Crystal & Symmetry & Theory & Remark & Result \\
\hline
CoCrCu3Se4 & P-42m & r²SCAN & - & largest atomic moment 2.94 μB; magnetisation 0.00 T; size of the spin polarisation at Fermi level 0.0 %; lead of parallel spins over the best other order -198 meV per magnetic atom \\
BaCr5Se8 & C2/m & GGA-PBE & - & largest atomic moment 2.80 μB; magnetisation 0.00 T; size of the spin polarisation at Fermi level 0.0 %; lead of parallel spins over the best other order -14 meV per magnetic atom \\
Cr4O8Rb & I4/m & r2SCAN+U & - & largest atomic moment 2.01 μB; magnetisation 0.73 T; size of the spin polarisation at Fermi level 100 %; lead of parallel spins over the best other order 14 meV per magnetic atom \\
Mn3NaO6 & Cmcm & r²SCAN & the magnetic order is undecided & largest atomic moment 3.18 μB; magnetisation 0.00 T; lead of parallel spins over the best other order -25 meV per magnetic atom \\
B2Co4Hf2NbRh & P4/mbm & r²SCAN & - & largest atomic moment 1.12 μB; magnetisation 0.35 T; size of the spin polarisation at Fermi level 77 %; lead of parallel spins over the best other order 4.3 meV per magnetic atom \\
Ca5Ga2Ni13 & P-3m1 & r2SCAN+rVV10 & the magnetic order is undecided & largest atomic moment 0.48 μB; magnetisation 0.10 T; size of the spin polarisation at Fermi level 13 %; lead of parallel spins over the best other order 0.0 meV per magnetic atom \\
Cr2O5Ti & Cc & r2SCAN+U & - & largest atomic moment 2.40 μB; magnetisation 0.00 T; lead of parallel spins over the best other order -13 meV per magnetic atom \\
Mn2SnSe3S & Amm2 & r²SCAN & - & largest atomic moment 4.33 μB; magnetisation 0.00 T; lead of parallel spins over the best other order -77.5 meV per magnetic atom \\
FeGd3O6 & Cmc21 & r2SCAN+U & the magnetic order is undecided & largest atomic moment 6.86 μB; magnetisation 0.17 T; lead of parallel spins over the best other order -13 meV per magnetic atom \\
Br8ReTc & P2 & r2SCAN+rVV10 & - & largest atomic moment 1.92 μB; magnetisation 0.00 T; lead of parallel spins over the best other order -46 meV per magnetic atom \\
Cl2Cs3Mn4P3 & P4/mmm & r²SCAN & - & largest atomic moment 3.78 μB; magnetisation 0.00 T; lead of parallel spins over the best other order -384 meV per magnetic atom \\
Li4Mo5O10 & C2/m & r2SCAN+U & - & largest atomic moment 1.70 μB; magnetisation 0.00 T \\
Fe3Li4NiO8 & C2 & r²SCAN & - & largest atomic moment 3.84 μB; magnetisation 0.50 T; lead of parallel spins over the best other order -45 meV per magnetic atom \\
BaMn2O6Pb & P63/mmc & r²SCAN & - & largest atomic moment 2.41 μB; magnetisation 0.00 T; lead of parallel spins over the best other order -86 meV per magnetic atom \\
Cl6CuFeTl2 & Fm-3m & r2SCAN+U+rVV10 & - & largest atomic moment 3.90 μB; magnetisation 0.00 T; lead of parallel spins over the best other order -72 meV per magnetic atom \\
Fe4(PO4)3(OH)3 & C2/c & r2SCAN+U & - & largest atomic moment 3.97 μB; magnetisation 0.00 T; lead of parallel spins over the best other order -54 meV per magnetic atom \\